Simulation summary

Task: estimate the RPBE//r2SCAN+rVV10 result for MoO2Cl2 adsorbed on Cu(100) surface with a c(2×2) half layer of Cl in fourfold hollows (1.01 nm² cell) (remark: not checked against measurements).
Answer: molecular adsorption energy (negative if bound) 0.29 eV